r2SCAN+U+rVV10 predicts that monoclinic Cs2InTiBr6 (C2/m) has a m_e*[010] of 2.2 m₀. r2SCAN+U predicts that AgCrMo2O8 (P-3m1) has an in-plane electron effective mass m*_ab of 1.6 m₀ and a conduction-band effective mass along c of 29 m₀. r2SCAN+rVV10 gives monoclinic (ClF)(Cl2)2 (Cm) an electron effective mass along an axis tilted 21 degrees from [10−1] of 5.4 m₀, an electron effective mass along [101] of 9.1 m₀ and a m_e*[010] of 11 m₀. r²SCAN predicts that tilasite (CaMg(AsO4)F) has an electron mass 30° off the c-axis of 0.47 m₀, a m_e*[010] of 0.50 m₀ and an effective electron mass at 30° to the a* axis of 0.55 m₀. r2SCAN+U gives monoclinic Li2Mn(AsO4)(CO3) (P21/m) a m_e*[010] of 0.52 m₀ and an electron effective mass along [10−1] of 24 m₀. r2SCAN+U+rVV10 predicts that monoclinic W2O2Te3Se4Cl8 (Cc) has a conduction-band effective mass along c of 0.92 m₀, an electron effective mass m* parallel to the reciprocal axis a* of 12 m₀ and a m_e*[010] of 18 m₀. r2SCAN+U+rVV10 predicts that rhombohedral Cs2KMn3Cl9 (R3m) has an in-plane electron effective mass m*_ab of 4.5 m₀. r2SCAN+U predicts that orthorhombic MnVF5 (Immm) has a conduction-band effective mass along c of 19 m₀. r2SCAN+rVV10 gives monoclinic Cs2SiTe2Se (C2/m) an effective electron mass at 20° to the a* axis of 0.86 m₀, a m_e*[010] of 1.7 m₀ and an electron mass 20° off the c-axis of 2.3 m₀. r²SCAN predicts that LuScO3 (Pnma) has a conduction-band effective mass along c of 2.3 m₀, an electron effective mass along [100] of 2.5 m₀ and a m_e*[010] of 3.3 m₀. r²SCAN gives Tb4Si2O7S3 (I41/amd) an in-plane electron effective mass m*_ab of 2.2 m₀ and a conduction-band effective mass along c of 1.0 m₀. r2SCAN+rVV10 gives triclinic C6H6As2Cl4N2 (P-1) an electron effective mass along an axis tilted 5 degrees from [11−1] of 0.76 m₀, a conduction-band effective mass at 27° from the a axis of 2.3 m₀ and an electron effective mass along an axis tilted 7 degrees from [011] of 4.0 m₀. r2SCAN+rVV10 predicts that monoclinic Cs3Rb2NaCl6 (C2/m) has a conduction-band effective mass at 6° from the a axis of 0.43 m₀, a m_e*[010] of 0.44 m₀ and an electron m* at 6° relative to the a–b plane normal of 0.45 m₀. r²SCAN predicts that orthorhombic KCu2VS4 (Ama2) has a conduction-band effective mass along c of 2.6 m₀, a m_e*[010] of 5.3 m₀ and an electron effective mass along [100] of 12 m₀. r2SCAN+U predicts that monoclinic Cs2Co3F8 (C2/m) has a m_e*[010] of 37 m₀. r2SCAN+rVV10 predicts that orthorhombic K2AuAs (Cmcm) has a conduction-band effective mass along c of 0.14 m₀, an electron effective mass along [100] of 0.66 m₀ and a m_e*[010] of 0.87 m₀.